{"formula": "thortveitite-type Mn2As2O7(110)", "case": "5.2 Å slab", "xc": "HSE06", "remark": "not the ground state", "E_vac − E_VBM [eV]": 7.52}